crystal  space group  case  theory  remark  result
KLuO2  P63/mmc  on the lattice of KYO2  r2SCAN+D3(BJ)-ATM  without LO-TO splitting  highest optical phonon frequency at Γ 487 1/cm
SrZn$_{2}$Ga  R$\bar{3}$m, No. 166  -  hybrid DFT (HSE06)  -  volume per atom 24 Å^3/atom
TiAg  Pmma, No. 51  ε$_{biax}$ = -2.4% in the (010) plane  LDA+SOC  -  calculated energy gap 0.0 eV
In2Ga2N3As  Pmm2  on the lattice of In2Al2N3As  DFT (r2SCAN)  without LO-TO splitting  highest optical phonon frequency at Γ 582 1/cm